DFT results

crystal	symmetry	case	functional	DOS within ~0.4 eV of E_F [states/eV per atom]
1T-niobium(IV) selenide	-	Sc_Nb center, x_Sc = 11.1%	MS2	0.508
N₄TiZr₃	I4/mmm, #139	neutral V_Zr center (site 1 of 2), 32-atom host supercell	vdW-DF-C09	0.341